DFT results

* Rb14Si4Te3F24 (R3), temperature: 600, phases: crystal: r²SCAN volume of the crystal at 600 K, by ab initio dynamics 25.78 Å³ per atom